Computed values

Calculations on electrons in MoAlB MAB phase (space group Cmcm) with r²SCAN + spin-orbit coupling (remark: The undoped crystal's own electrons and holes change the coefficient by 10 μV/K or more up to 10²¹ per cm³ at 300 K, up to 10²¹ at 600 K and up to 10²¹ at 900 K, and the second set's often at heavier doping and lower temperature too. Those values hang on the overlap, and on giving electrons and holes the same relaxation time. r2SCAN can close a real gap. HSE06 gives these bands no gap) yield a thermopower at 900 K for a doping level of 1e+18 cm⁻³ of -15 μV K⁻¹, a thermopower at 900 K for a doping level of 1e+19 cm⁻³ of -15 μV K⁻¹, a thermopower at 900 K for a doping level of 1e+20 cm⁻³ of -16 μV K⁻¹ and a thermopower at 900 K for a doping level of 1e+21 cm⁻³ of -20 μV K⁻¹.

Calculations on hole carriers in ordered Mg0.25Cd0.75Te (space group I-42m) with r²SCAN + spin-orbit coupling yield a thermopower at 900 K for a doping level of 1e+18 cm⁻³ of 646 μV K⁻¹, a thermopower at 900 K for a doping level of 1e+19 cm⁻³ of 448 μV K⁻¹, a thermopower at 900 K for a doping level of 1e+20 cm⁻³ of 256 μV K⁻¹ and a thermopower at 900 K for a doping level of 1e+21 cm⁻³ of 103 μV K⁻¹.

Calculations on CB electrons in ScOCl (scandium oxychloride) (space group Pmmn) with r²SCAN + spin-orbit coupling yield a thermopower at 900 K for a doping level of 1e+18 cm⁻³ of -813 μV K⁻¹, a thermopower at 900 K for a doping level of 1e+19 cm⁻³ of -615 μV K⁻¹, a thermopower at 900 K for a doping level of 1e+20 cm⁻³ of -417 μV K⁻¹ and a thermopower at 900 K for a doping level of 1e+21 cm⁻³ of -227 μV K⁻¹.

Calculations on hole carriers in Ca5Sb3F (space group I4/mcm) with HSE06 + spin-orbit coupling yield a thermopower at 900 K for a doping level of 1e+18 cm⁻³ of 387 μV K⁻¹, a thermopower at 900 K for a doping level of 1e+19 cm⁻³ of 328 μV K⁻¹ and a thermopower at 900 K for a doping level of 1e+20 cm⁻³ of 164 μV K⁻¹.